First-principles data

## MoSi2 (I4/mmm), cleavage through a sheet of S on Si sites in the (001) plane, C11b structure, 2.44 S per nm² or 1 per 4 primitive cells of the plane, neutral cell, cut between atomic planes 1.33 Å apart, with Si outermost on both sides
PBEsol on rescaled r2SCAN geometries results
remark: not checked against measurements
change in rigid work of separation per S atom relative to the pure crystal: -2.25 eV
rigid-block cohesive strength estimated at the separation of maximum traction in r2SCAN: 31.2 GPa
peak traction change Δσ_max/σ_max,0 relative to the pure crystal (estimated at the r²SCAN peak opening): -12.9 %